Computed values

α-cristobalite SiO2(101) with 4.9 F per nm², etch step (*O)2SiF2 + FNO(g) → (*O)SiF3 + *ONO (FNO breaking the Si-O back bond; once the site has reacted with 1 HF), 1.63 nm² cell; transition-state theory on HSE06-D3(BJ)//r2SCAN+rVV10 with a CCSD(T) cluster correction (remark: r2SCAN+rVV10 missed its lab check on barriers; a lower path may exist); log10 of the rate of crossing the barrier in s⁻¹ (from the gas at 1 Torr, per free site, 25 °C): -9.8; log10 of the rate of crossing the barrier in s⁻¹ (from the gas at 1 Torr, per free site, 250 °C): -5.3; log10 of the rate of crossing the barrier in s⁻¹ (from the gas at 1 Torr, per free site, 600 °C): -2.8; log10 of the rate constant of crossing the barrier in s⁻¹ (from the adsorbed state, 25 °C): -1.4
Si0.5Ge0.5(100)-(2×1), with one Cl on each dimer atom, etch step (*Ge)2GeCl2 + Cl2(g) → (*Ge)GeCl3 + *GeCl (Cl2 breaking the Ge-Ge back bond; once the site has reacted with 1 Cl2), at a site where one Ge atom starts bonded to Cl at 2.14, Cl at 2.25, Ge at 2.43, Ge at 2.53 Å, 1.22 nm² cell; transition-state theory on rev-vdW-DF2//r2SCAN+rVV10 (remark: r2SCAN+rVV10 missed its lab check on barriers; a lower path may exist; includes the strain of a crowded layer; one random arrangement of the alloy); log10 of the rate of crossing the barrier in s⁻¹ (from the gas at 1 Torr, per free site, 25 °C): -3.3; log10 of the rate of crossing the barrier in s⁻¹ (from the gas at 1 Torr, per free site, 250 °C): -0.8; log10 of the rate of crossing the barrier in s⁻¹ (from the gas at 1 Torr, per free site, 600 °C): 0.6; log10 of the rate constant of crossing the barrier in s⁻¹ (from the adsorbed state, 25 °C): 4.2
Si(110), with one H on each top Si atom, etch step (*Si)(*SiH)2Si(OH) + HF(g) → (*Si)(*SiH)SiF(OH) + *SiH2 (HF breaking the Si-Si chain bond), 1.25 nm² cell; transition-state theory on HSE06-D3(BJ)//r2SCAN+rVV10 (remark: r2SCAN+rVV10 missed its lab check on barriers); log10 of the rate of crossing the barrier in s⁻¹ (from the gas at 1 Torr, per free site, 25 °C): -23.7; log10 of the rate of crossing the barrier in s⁻¹ (from the gas at 1 Torr, per free site, 250 °C): -12.4; log10 of the rate of crossing the barrier in s⁻¹ (from the gas at 1 Torr, per free site, 600 °C): -6.3; log10 of the rate constant of crossing the barrier in s⁻¹ (from the adsorbed state, 25 °C): -20.8; log10 of the rate constant of crossing the barrier in s⁻¹ (from the adsorbed state, 250 °C): -6.8; log10 of the rate constant of crossing the barrier in s⁻¹ (from the adsorbed state, 600 °C): 0.7
(0001) surface of β-Si3N4 covered by 6.0 NH2 and 6.0 NH per nm², reaction N-Ta(NtBu)(NEt2)2* + NH3 → N-Ta(NtBu)(NH2)(NEt2)* + HNEt2 (co-reactant's ligand exchange; following N-H* + Ta(NtBu)(NEt2)3 → N-Ta(NtBu)(NEt2)2* + HNEt2; the grafted Ta is bonded to one NH of the surface), 1.50 nm² surface cell; transition-state theory on HSE06-D3(BJ)//r2SCAN+rVV10 (remark: r2SCAN+rVV10 missed its lab check on barriers); log10 of the rate of crossing the barrier in s⁻¹ (from the gas at 1 Torr, per free site, 100 °C): -4.7; log10 of the rate of crossing the barrier in s⁻¹ (from the gas at 1 Torr, per free site, 200 °C): -3.2; log10 of the rate of crossing the barrier in s⁻¹ (from the gas at 1 Torr, per free site, 300 °C): -2.3; log10 of the rate of crossing the barrier in s⁻¹ (from the gas at 1 Torr, per free site, 400 °C): -1.6; log10 of the rate constant of crossing the barrier in s⁻¹ (from the adsorbed state, 100 °C): 0.8; log10 of the rate constant of crossing the barrier in s⁻¹ (from the adsorbed state, 200 °C): 3.4